compound & case & functional & remark & result \\
\hline
In$_2$O$_3$(111) (bixbyite, clean surface) & C atom (bonded to 3 H and C; C-C 1.51 Å) of intact adsorbed iPrOH, coverage = 0.56/nm2 & HSE06 ΔSCF on r2SCAN+rVV10 geometries & not checked against measurements & core-level C 1s binding-energy shift (relative to C bonded to 3 H and C in gaseous iPrOH) -0.11 eV \\
hydroxylated α-Al$_2$O$_3$(0001) surface with 15.3 bridging OH groups per nm² & C atom (in a molecule with no bond to the surface; bonded to 3 H and Si; one of 6 alike) of intact adsorbed SiMe3(NHSiMe3), coverage = 0.73/nm2 & r2SCAN ΔSCF on r2SCAN+rVV10 geometries & not checked against measurements & core-level C 1s binding-energy shift (relative to C bonded to 3 H and Si in gaseous SiMe3(NHSiMe3)) -1.13 eV; initial-state part of the C 1s shift (relative to C bonded to 3 H and Si in gaseous SiMe3(NHSiMe3)) -0.32 eV; final-state (screening) part of the C 1s shift (relative to C bonded to 3 H and Si in gaseous SiMe3(NHSiMe3)) -0.81 eV \\
pristine (10$\bar{1}$0) facet of β-phase Si$_3$N$_4$ & C atom (in C2H3O2; bonded to 3 H and C) of reacted acetic acid (split into C2H3O2 (on Si) and H (on N)), coverage = 0.76/nm2 & r2SCAN ΔSCF on r2SCAN+rVV10 geometries & not checked against measurements; other products may be lower; less sure, as electrons probably drifted into a level that the hole pulls down & C 1s BE shift (reference: C attached to C and 3 H in AcOH vapor) 1.02 eV; relaxation contribution to the C 1s chemical shift, referenced to carbon bonded to 3 H and one C in the free AcOH molecule -1.09 eV \\
adsorbate-free Pd (111) facet & C atom (in C6H18N3Ti; bonded to 3 H and N; one of 6 alike) of the adsorbed product of the step Ti(NMe2)4 → Ti(NMe2)3* + NMe2*, coverage = 0.95/nm2 & r2SCAN ΔSCF on r2SCAN+rVV10 geometries & not checked against measurements; the product may have lower forms & core-level C 1s binding-energy shift (relative to C bonded to 3 H and N in gaseous Ti(NMe2)4, a mean over 8 such atoms, after adding the adsorbate-free surface's work function) -0.26 eV; initial-state part of the C 1s shift (relative to C bonded to 3 H and N in gaseous Ti(NMe2)4, a mean over 8 such atoms, after adding the adsorbate-free surface's work function) 1.90 eV; final-state (screening) part of the C 1s shift (relative to C bonded to 3 H and N in gaseous Ti(NMe2)4, a mean over 8 such atoms, after adding the adsorbate-free surface's work function) -2.16 eV \\
clean GaN(10$\bar{1}$0) surface & C atom (in C6H18HfN3; bonded to 3 H and N; one of 6 alike) of the adsorbed product of the step Hf(NMe2)4 → Hf(NMe2)3* + NMe2*, coverage = 1.01/nm2 & HSE06 ΔSCF on r2SCAN+rVV10 geometries & not checked against measurements; the product may have lower forms & core-level shift of C 1s, referenced to C bonded to 3 H and N in isolated Hf(NMe2)4, mean of 8 such atoms 0.41 eV \\
AlN(10$\bar{1}$0) with one NH$_2$ on each surface Al atom and one H on each surface N atom & C atom (bonded to 3 H and Ga; C-Ga 2.00 Å; one of 2 alike) of intact adsorbed GaMe3, coverage = 1.08/nm2 & r2SCAN ΔSCF on r2SCAN+rVV10 geometries & not checked against measurements & C 1s CLS (ref.: C bonded to 3 H and Ga in GaMe3 gas) -2.11 eV; initial-state C 1s core-level binding-energy shift (reference: C bonded to 3 H and Ga in gaseous GaMe3) -0.89 eV; final-state relaxation contribution to the C 1s BE shift with respect to the C atom bonded to 3 H and Ga in the gas-phase TMG molecule -1.22 eV \\
pristine (010) facet of β-phase Ga$_2$O$_3$ & C atom (in C4H10Al; bonded to 2 H, C and Al) of reacted AlEt3 (split into C4H10Al (on Ga and O) and C2H5 (on Ga)), coverage = 0.73/nm2 & PBEsol ΔSCF on r2SCAN+rVV10 geometries & not checked against measurements; the surface is metastable, as it has a lower form; other products may be lower & C 1s BE shift from C bound to 2 H, C and Al in gas-phase TEAl 0.08 eV \\
clean TiN(100) surface & C atom (in C5H2F5O2; bonded to 2 C and O; one of 2 alike) of reacted hexafluoroacetylacetone (enol) (split into C5H2F5O2 (on Ti) and F (on Ti)), coverage = 0.86/nm2 & PBEsol ΔSCF on r2SCAN+rVV10 geometries & not checked against measurements; other products may be lower & core-level C 1s binding-energy shift (relative to C bonded to O and 2 C in gaseous Hhfac, a mean over 2 such atoms, after adding the adsorbate-free surface's work function) -4.44 eV \\